DFT results

phosphosilicate glass (P/Si molar ratio 0.125, simulated as Si32P4O74), reaction P=O + NH3 → P(NH2)-OH of one molecule with one P=O bond, at one 1.45 Å bond picked for a low transition state and for a low product, with the attacked P bonded to 4 O, and the double bond's O to 1 P, in the product
functional: r2SCAN+rVV10
remark: the glass is a bond-switching model
net Bader charge of the phosphorus atom under attack: 3.72 e
Bader atomic charge of O in the double bond: -1.43 e
Bader charge of the nitrogen from the molecule: -1.65 e
Bader charge on the transferred H atom: 0.66 e